- Pd3Sc2Ca [P4/mmm]: DFT-LDA ΔH_f -0.85 eV atom⁻¹
- GaAgGeSe4 [I-4]: PET-OMat-S (machine-learned potential) ΔH_f -0.38 eV atom⁻¹